WCoIr2 (space group Cmcm) | r²SCAN | rigidity modulus: 158 GPa | Young's modulus: 406 GPa | Poisson's ratio: 0.29 | crystallographic density Dx: 19 g/cm³ | bulk modulus: 318 GPa | universal anisotropy factor AU: 0.22
Ca2Rh5SnB2 (space group P4/mbm) | r²SCAN | rigidity modulus: 71.2 GPa | Young's modulus: 187 GPa | Poisson's ratio: 0.31 | crystallographic density Dx: 8.40 g/cm³ | bulk modulus: 164 GPa | universal anisotropy factor AU: 0.37
Pd3La2Ge5 (space group Ibam, #72) | r²SCAN | rigidity modulus: 47.9 GPa | Young's modulus: 125 GPa | Poisson's ratio: 0.30 | crystallographic density Dx: 8.15 g/cm³ | bulk modulus: 106 GPa | universal anisotropy factor AU: 0.13
Al3CuLa (space group I4mm, #107) | r²SCAN | rigidity modulus: 57.7 GPa | Young's modulus: 141 GPa | Poisson's ratio: 0.23 | crystallographic density Dx: 4.80 g/cm³ | bulk modulus: 85.9 GPa | universal anisotropy factor AU: 0.38
Co8Zr3Hf (space group R3m, #160) | r²SCAN | rigidity modulus: 80.6 GPa | Young's modulus: 209 GPa | Poisson's ratio: 0.30 | crystallographic density Dx: 9.21 g/cm³ | bulk modulus: 170 GPa | universal anisotropy factor AU: 0.16
PdRhLaP2 (space group P4/nmm, #129) | r²SCAN | rigidity modulus: 66.6 GPa | Young's modulus: 173 GPa | Poisson's ratio: 0.30 | crystallographic density Dx: 7.80 g/cm³ | bulk modulus: 146 GPa | universal anisotropy factor AU: 0.12
Pd5Se8 (space group F-43m, #216) | r²SCAN | rigidity modulus: 14.1 GPa | Young's modulus: 39.4 GPa | Poisson's ratio: 0.40 | crystallographic density Dx: 6.70 g/cm³ | bulk modulus: 62.6 GPa | universal anisotropy factor AU: 0.58
melilite-type ZnSr2Ge2O7 | r²SCAN | rigidity modulus: 38.4 GPa | Young's modulus: 100 GPa | Poisson's ratio: 0.31 | crystallographic density Dx: 4.67 g/cm³ | bulk modulus: 86.5 GPa | universal anisotropy factor AU: 0.16
InAgCuSc (space group F-43m, #216) | r²SCAN | rigidity modulus: 36.4 GPa | Young's modulus: 97.5 GPa | Poisson's ratio: 0.34 | crystallographic density Dx: 7.77 g/cm³ | bulk modulus: 101 GPa | universal anisotropy factor AU: 3.2
Ir3Sc2Si (space group R-3m, #166) | r²SCAN | rigidity modulus: 95.2 GPa | Young's modulus: 248 GPa | Poisson's ratio: 0.30 | crystallographic density Dx: 12.1 g/cm³ | bulk modulus: 212 GPa | universal anisotropy factor AU: 0.76
Sr3P6O6N8 (space group P-3, #147) | r²SCAN | rigidity modulus: 57.3 GPa | Young's modulus: 143 GPa | Poisson's ratio: 0.25 | crystallographic density Dx: 3.91 g/cm³ | bulk modulus: 92.6 GPa | universal anisotropy factor AU: 1.1
Zn2Sr2Ba (space group C2/c, #15) | r²SCAN | rigidity modulus: 6.5 GPa | Young's modulus: 17.1 GPa | Poisson's ratio: 0.31 | crystallographic density Dx: 3.76 g/cm³ | bulk modulus: 14.1 GPa | universal anisotropy factor AU: 1.9